First-principles data

| formula | case | functional | Pd 4d character of the excess-electron orbital in the rearranged anion [%] | O 2p character of the excess-electron orbital in the rearranged anion [%] | Pd 5s character of the excess-electron orbital in the rearranged anion [%] | weight of the added electron's orbital outside the occupied free-atom shells after rearrangement of the anion [%] | r.m.s. radius of the captured electron's orbital in the anion after structural rearrangement [Å] |
|---|---|---|---|---|---|---|---|
| gaseous Pd(O2CH) | name: (formato)palladium | ωB97M-V//ωB97X-D3(BJ) | 74 | 11 | 8 | 6 | 1.4 |